r2SCAN predicts that Li2CuSiP in Pmm2 has a highest vibration at Γ, without the longitudinal shift of 469 cm⁻¹ and a lowest optical vibration of -102 cm⁻¹.

r²SCAN+rVV10 gives Cs$_{2}$PdSe$_{2}$ in #72 a highest vibration at Γ, without the longitudinal shift of 183 cm⁻¹.

r²SCAN+rVV10 predicts that BiCl$_{3}$ in #147 has a highest vibration at Γ, without the longitudinal shift of 275 cm⁻¹, a strongest Raman line between 120 and 400 cm⁻¹ of 246 cm⁻¹, a scattering efficiency of the strongest Raman line between 120 and 400 cm⁻¹ of 2174.5 10⁻⁹ per cm and steradian, a scattering efficiency of all the Raman lines between 120 and 400 cm⁻¹, longitudinal ones aside of 3229.7 10⁻⁹ per cm and steradian and a share of the strongest Raman line between 120 and 400 cm⁻¹ in the spectrum's area of 41 %.

r²SCAN+rVV10 predicts that YBr3 in R-3 has a highest vibration at Γ, without the longitudinal shift of 222 cm⁻¹, a strongest Raman line between 120 and 400 cm⁻¹ of 160 cm⁻¹, a scattering efficiency of the strongest Raman line between 120 and 400 cm⁻¹ of 204.4 10⁻⁹ per cm and steradian, a scattering efficiency of all the Raman lines between 120 and 400 cm⁻¹, longitudinal ones aside of 255.5 10⁻⁹ per cm and steradian and a share of the strongest Raman line between 120 and 400 cm⁻¹ in the spectrum's area of 46 %.